Calculations on YB4 (space group P4/mbm) with rSCAN yield a density of states within about 0.4 eV of the Fermi energy of 0.111 states/eV per atom.

Calculations on ordered IrAl0.75Ga0.25 (space group Im-3m) with PET-OMAD-S (machine-learned potential) yield a cell volume per atom of 13.4 Å^3/atom.

With HSE06@PBE, we obtain for ordered Cd0.5Zn0.5Se(010) surface (space group Pmc2_1) (14.4 Å film) an EA of 4.09 eV.

Calculations on alpha-IrNa2O3 with GGA-PBEsol (remark: doubtful: it includes the strain energy of another functional's geometry) yield an E_form of -1.23 eV/atom.